First-principles data

* monoclinic ZrCu₇Al₅ [Cm], neutral Al monovacancy (next to 4 Al, 6 Cu and 2 Zr), 26-atom supercell, referenced to the pure elements: r2SCAN-L (remark: doubtful: it includes the strain energy of another functional's geometry) formation energy E_f 2.17 eV
* tetragonal LiMnSb [P4/nmm], neutral Mn on the Sb site, 24-atom supercell, referenced to the pure elements: r2SCAN formation energy E_f 4.38 eV
* tetragonal Ba₄Ca₅ [I4/mmm], neutral Ca interstitial, Ca-rich case, periodic cell with 27 atoms: PBEsol formation energy E_f 1.48 eV
* tetragonal HfZrCN [P4mm], neutral Zr on the Hf site (next to 1 C and 5 N), 48-atom supercell, referenced to the pure elements: r2SCAN formation energy E_f -0.09 eV
* Ga7AsSb6 [Imm2], neutral Ga vacancy (site 1 of 4), 28-atom cell, from the pure elements: HSE06 (remark: doubtful: it includes the strain energy of another functional's geometry) formation energy E_f 2.95 eV
* cubic V₆WSi [Pm3̄], neutral Si monovacancy, 32-atom supercell, referenced to the pure elements: PBEsol formation energy E_f 5.35 eV
* Nb2W2S5Se3 [Cm], neutral S vacancy (site 5 of 5), 24-atom cell, from the pure elements: rev-vdW-DF2 (remark: doubtful: it includes the strain energy of another functional's geometry) formation energy E_f 2.82 eV
* monoclinic digallium pentatelluride (Ga₂Te₅) [C2/m], neutral Te monovacancy (4-fold site), Te-rich case, periodic cell with 35 atoms: r2SCAN+D3(BJ)-ATM formation energy E_f 1.62 eV